Within hybrid DFT (HSE06), tetragonal CaB2C2 in I4/mcm (remark: or more) is found to have a minimum vertical separation between the two lowest conduction bands near the CBM (HSE06) of 3 eV.
Within hybrid DFT (HSE06), Al3O3(PO4) in R3m (remark: or more) is found to have a minimum vertical separation between the two lowest conduction bands near the CBM (HSE06) of 3 eV.
orthorhombic SnGe3O8 in Immm was studied in hybrid DFT (HSE06) (remark: or more), where its minimum vertical separation between the two lowest conduction bands near the CBM (HSE06) equals 3 eV.
Within hybrid DFT (HSE06), 2H-SiC in P63mc (remark: or more) is found to have a minimum vertical separation between the two lowest conduction bands near the CBM (HSE06) of 3 eV and a smallest vertical energy difference, up to 5 eV, between the electron band and the next band near the conduction band edge in HSE06 of 5.00 eV.
monoclinic Mg2Ge3O8 in C2/m was studied in hybrid DFT (HSE06) (remark: or more), where its minimum vertical separation between the two lowest conduction bands near the CBM (HSE06) equals 3 eV.
Within hybrid DFT (HSE06), ZnSn(BO3)2 in R-3 (remark: or more) is found to have a minimum vertical separation between the two lowest conduction bands near the CBM (HSE06) of 3 eV.